Simulation summary

LaPt6Ge3Si [#187] / DFT (r2SCAN) / perceptual lightness L*: 74 / CIE a*: 2 / b* value: 0.00 / chroma C*: 2
Zr2Zn2Ga [P4/mbm] / DFT (r2SCAN) / ρλ product along the least favorable axis: 27.8 ×10⁻¹⁶ Ω m²
CsRb2As [#194] / r2SCAN + SOC / valence-band spin-splitting energy: 0.00 meV / VB spin-splitting coefficient α: 0.00 eV Å / spin-orbit-induced spin splitting in the conduction band: 0.00 meV / conduction band spin splitting parameter αc: 0.00 eV Å
RbTlFeBr4 [#4] / hybrid DFT (HSE06) / theoretical band gap Eg: 3.42 eV
TiIrP [#62] / DFT (r2SCAN) / nearest-neighbour Ir–P distance: 2.32 Å / nearest-neighbour Ti–P distance: 2.56 Å
Cs2NaLuBi2 [#72] / hybrid DFT (HSE06) / theoretical band gap Eg: 1.30 eV
Ca2Pt2Zn [#71] / DFT (r2SCAN) / electronic density of states N(EF) with SO coupling: 0.37 per eV per atom / spin-orbit-corrected cohesive energy E_coh: 4.11 eV/atom
La2Pt4AgSb3 [#115] / DFT (r2SCAN) / average volume of lanthanum atoms by Bader partitioning: 22.7 Å3 / average volume of platinum atoms by Bader partitioning: 24.0 Å3 / average volume of silver atoms by Bader partitioning: 18.6 Å3 / average volume of antimony atoms by Bader partitioning: 21.4 Å3